clean Pt(111), one impact of a neutral 6.8 eV Xe atom, incident axis tilted 30° from the surface normal, two top-layer Pt atoms 1.24 and 1.32 Å off axis, slab T = 0 K by r2SCAN molecular dynamics (remark: one trajectory, not a mean) -> greatest depth of the Xe (below the host's highest atom, negative above it) -1.95 Å, closest approach of the projectile to any Pt atom 2.11 Å, greatest recoil energy of any of the slab's Pt atoms 2.19 eV